First-principles data

We ran PET-OMAD-S (machine-learned potential) on rhombohedral MoTa4Te10 (R3m, No. 160) (remark: doubtful: it includes the strain energy of another functional's geometry) and found that its E_form is -0.33 eV/atom. When tetragonal Rh6ScHf3Y2 (I4mm, No. 107) is calculated with r2SCAN, the E_form is -0.96 eV/atom.